Simulation summary

Within HSE06, Al3GaPSb3 in Pm (remark: doubtful: it includes the strain energy of another functional's geometry) is found to have a formation energy referenced to the R3m phases of Ga₄PSb₃ and Al₄PSb₃ of 13.62 meV per atom.
Al3Ga5P2Sb6 in Pm was studied in LDA (remark: doubtful: it includes the strain energy of another functional's geometry), where its formation energy referenced to the R3m phases of Ga₄PSb₃ and Al₄PSb₃ equals 3.039 meV per atom.
Within LAK, Al5Ga3P2Sb6 in Pm (remark: doubtful: it includes the strain energy of another functional's geometry) is found to have a formation energy referenced to the R3m phases of Ga₄PSb₃ and Al₄PSb₃ of 7.594 meV per atom.